{"formula": "cassiterite (stannic oxide)", "case": "nearest-neighbor Al_Sn–Sb_Sn pair, charge +1, spin 1/2, about C1 symmetry, nucleus: Sn with 6 O at 2.03 to 2.22 Å, 2.22 Å from the atom with the most spin, the higher in isotropic coupling's size of 2 such", "xc": "DD-PBE0 on HSE06 geometries", "remark": "the isotropic part lacks core polarization", "isotropic component of the tin-119 hyperfine tensor [MHz]": 109, "anisotropic ¹¹⁹Sn hyperfine coupling constant b (A∥ = a + 2b) [MHz]": 6.25}